DFT results

At the r2SCAN with the RPA's correction level, a neutral Cu vacancy in NiCuAl2 (Fm-3m) shows a RPA-corrected E$_{f}$(V_Cu) of 0.00 eV.